First-principles data

We ran r2SCAN meta-GGA on FeB4 in Immm and found that its ratio of absorption cross-section to particle volume for a small sphere suspended in water at wavelengths of 400 to 700 nm is 6.1 μm²/μm³ and its ratio of absorption cross-section to particle volume for a small sphere suspended in water at wavelengths of 700 to 1350 nm is 4.0 μm²/μm³.

We ran r2SCAN meta-GGA on LaScSe2 (lanthanum scandium selenide) in R3m, #160 and found that its ratio of absorption cross-section to particle volume for a small sphere suspended in water at wavelengths of 400 to 700 nm is 22 μm²/μm³ and its ratio of absorption cross-section to particle volume for a small sphere suspended in water at wavelengths of 700 to 1350 nm is 13 μm²/μm³.

We ran r2SCAN meta-GGA on Ba2Pd6ZnGa in C2/m and found that its ratio of absorption cross-section to particle volume for a small sphere suspended in water at wavelengths of 400 to 700 nm is 16 μm²/μm³ and its ratio of absorption cross-section to particle volume for a small sphere suspended in water at wavelengths of 700 to 1350 nm is 6.3 μm²/μm³.

When La2PTe in R3m, #160 is calculated with r2SCAN+rVV10, the ratio of absorption cross-section to particle volume for a small sphere suspended in water at wavelengths of 400 to 700 nm is 6.8 μm²/μm³ and the ratio of absorption cross-section to particle volume for a small sphere suspended in water at wavelengths of 700 to 1350 nm is 8.6 μm²/μm³.

We ran r2SCAN meta-GGA on ordered Ba0.5Sr0.5Si in Amm2, #38 and found that its ratio of absorption cross-section to particle volume for a small sphere suspended in water at wavelengths of 400 to 700 nm is 12 μm²/μm³ and its ratio of absorption cross-section to particle volume for a small sphere suspended in water at wavelengths of 700 to 1350 nm is 5.7 μm²/μm³.

When Zr5Bi2 in C2/c is calculated with r2SCAN meta-GGA, the ratio of absorption cross-section to particle volume for a small sphere suspended in water at wavelengths of 400 to 700 nm is 12 μm²/μm³ and the ratio of absorption cross-section to particle volume for a small sphere suspended in water at wavelengths of 700 to 1350 nm is 4.7 μm²/μm³.

When Ti4ZnSi7 (titanium zinc silicide) in I-4m2, #119 is calculated with r2SCAN meta-GGA, the ratio of absorption cross-section to particle volume for a small sphere suspended in water at wavelengths of 400 to 700 nm is 10 μm²/μm³ and the ratio of absorption cross-section to particle volume for a small sphere suspended in water at wavelengths of 700 to 1350 nm is 4.1 μm²/μm³.

When LaPd6Sb4 (lanthanum palladium antimonide) in P-6m2, #187 is calculated with r2SCAN meta-GGA, the ratio of absorption cross-section to particle volume for a small sphere suspended in water at wavelengths of 400 to 700 nm is 20 μm²/μm³ and the ratio of absorption cross-section to particle volume for a small sphere suspended in water at wavelengths of 700 to 1350 nm is 6.8 μm²/μm³.

When Hf6RuZn intermetallic in I4/mmm, #139 is calculated with r2SCAN meta-GGA, the ratio of absorption cross-section to particle volume for a small sphere suspended in water at wavelengths of 400 to 700 nm is 15 μm²/μm³ and the ratio of absorption cross-section to particle volume for a small sphere suspended in water at wavelengths of 700 to 1350 nm is 4.8 μm²/μm³.

When UPb intermetallic in I41/amd, #141 is calculated with r2SCAN meta-GGA, the ratio of absorption cross-section to particle volume for a small sphere suspended in water at wavelengths of 400 to 700 nm is 12 μm²/μm³ and the ratio of absorption cross-section to particle volume for a small sphere suspended in water at wavelengths of 700 to 1350 nm is 4.5 μm²/μm³.

When YMn2Al2C (yttrium manganese aluminum carbide) in P4/mmm, #123 is calculated with r2SCAN meta-GGA, the ratio of absorption cross-section to particle volume for a small sphere suspended in water at wavelengths of 400 to 700 nm is 16 μm²/μm³ and the ratio of absorption cross-section to particle volume for a small sphere suspended in water at wavelengths of 700 to 1350 nm is 5.5 μm²/μm³.

When HfZrInC (hafnium zirconium indium carbide) in P-3m1, #164 is calculated with r2SCAN meta-GGA, the ratio of absorption cross-section to particle volume for a small sphere suspended in water at wavelengths of 400 to 700 nm is 15 μm²/μm³ and the ratio of absorption cross-section to particle volume for a small sphere suspended in water at wavelengths of 700 to 1350 nm is 5.4 μm²/μm³.

We ran r2SCAN meta-GGA on LaRu4B4 (lanthanum ruthenium boride) in P42/n, #86 and found that its ratio of absorption cross-section to particle volume for a small sphere suspended in water at wavelengths of 400 to 700 nm is 9.5 μm²/μm³ and its ratio of absorption cross-section to particle volume for a small sphere suspended in water at wavelengths of 700 to 1350 nm is 3.7 μm²/μm³.

When TaMn2Ga5 intermetallic in I4/mmm, #139 is calculated with r2SCAN meta-GGA, the ratio of absorption cross-section to particle volume for a small sphere suspended in water at wavelengths of 400 to 700 nm is 11 μm²/μm³ and the ratio of absorption cross-section to particle volume for a small sphere suspended in water at wavelengths of 700 to 1350 nm is 4.2 μm²/μm³.

We ran r2SCAN meta-GGA on Sr2PtSn6 intermetallic in Amm2, #38 and found that its ratio of absorption cross-section to particle volume for a small sphere suspended in water at wavelengths of 400 to 700 nm is 21 μm²/μm³ and its ratio of absorption cross-section to particle volume for a small sphere suspended in water at wavelengths of 700 to 1350 nm is 4.9 μm²/μm³.

When Sc4RuPt3 intermetallic in P4/mmm, #123 is calculated with r2SCAN meta-GGA, the ratio of absorption cross-section to particle volume for a small sphere suspended in water at wavelengths of 400 to 700 nm is 25 μm²/μm³ and the ratio of absorption cross-section to particle volume for a small sphere suspended in water at wavelengths of 700 to 1350 nm is 5.2 μm²/μm³.